1. Ni4Zr4GeSi3 (#6), using the Ti4Ni4GeSi3 cell parameters: WC computed band gap 0.00 eV
2. NiMo5 (#187): PET-OMat-S (machine-learned potential) energy of formation 0.34 eV per atom
3. Be2Ge (Fm-3m): r2SCAN density of states within about 0.2 eV of the Fermi level 0.064 states/eV per atom
4. Pb2Ge2C (#8): PET-OMAD-S (machine-learned potential) energy of formation 0.59 eV per atom
5. Ge2Sn3SiN8 (#6), ε_biax = +1.5% in the (100) plane: PET-MAD-S 1.6 (machine-learned potential) volume 14.3 Å³ per atom
6. Al2GaInN4 (#156): GW (G₀W₀@PBEsol) computed band gap 2.33 eV
7. Al3B4N6P (#44), ε_biax = +2% in the (100) plane: PBE lattice constant a 2.740 Å, lattice constant b 2.930 Å, lattice constant c 30.94 Å, density 3.198 g/cm³, mean distance to the nearest neighbour 1.718 Å, shortest distance from B to its first shell of neighbours 1.622 Å
8. InAuSe2 (#156): revPBE density of states within about 0.2 eV of the Fermi level 0.188 states/eV per atom
9. SnMn3C (#221), ε_biax = -1.2% in the (111) plane: MACE-MPA-0 (machine-learned potential) energy relative to the unstrained cell 2.242 meV/atom, mean in-plane stress, positive in tension -2.473 GPa
10. AuIr (#221): BLYP density of states within about 0.2 eV of the Fermi level 1.603 states/eV per atom, mean Fermi velocity 3.567 10⁵ m/s
11. Cu7HgS6Te2 (#156): SevenNet-0 (machine-learned potential) elastic constant C44 9.70 GPa, Poisson's ratio (Hill average) 0.439, longitudinal speed of sound in a polycrystal 3.883 km/s, transverse speed of sound in a polycrystal 1.280 km/s, elastic Debye temperature 159.0 K
12. Co4WAl (#216): PBEsol density of states within about 0.2 eV of the Fermi level 1.325 states/eV per atom, spin polarisation near the Fermi level -10.63 %, largest spin moment on one atom 0.302 μB
13. Zr3Nb2N5 (R-3m): r2SCAN energy of formation -1.65 eV per atom
14. Sn3SSe5 (#146): WC mean electron mass 0.26 electron masses
15. SnPbO2, 2D form, +1.5% uniaxial strain along the shortest lattice vector: r2SCAN energy relative to the unstrained cell 0.049 meV/atom, uniaxial stress, positive in tension 0.026 N/m
16. Nb2LiKO6 (#160), ε_biax = +1.6% in the (0001) plane: r2SCAN lattice constant a 5.849 Å, density 3.408 g/cm³, mean distance to the nearest neighbour 1.933 Å, shortest distance from O to its first shell of neighbours 1.798 Å, longest distance from O to its first shell of neighbours 1.844 Å, strain normal to the (0001) plane -0.447 %